DFT results

monoclinic Ni3 Si4 (C2/m, No. 12)
functional: r2SCAN
minimum distance from Ni to its nearest neighbors: 2.275 Å
longest Ni–neighbour distance in the first coordination sphere: 2.485 Å

monoclinic Ni1 Pd2 Sn4 (Cm, No. 8)
functional: r2SCAN
minimum distance from Ni to its nearest neighbors: 2.653 Å
longest Ni–neighbour distance in the first coordination sphere: 2.858 Å

monoclinic Ag2 In1 Ni3 (C2, No. 5)
functional: r2SCAN
minimum distance from Ni to its nearest neighbors: 2.535 Å
longest Ni–neighbour distance in the first coordination sphere: 3.105 Å

monoclinic Co1 Ni1 Si2 (P21, No. 4)
functional: r2SCAN
minimum distance from Ni to its nearest neighbors: 2.330 Å
longest Ni–neighbour distance in the first coordination sphere: 2.733 Å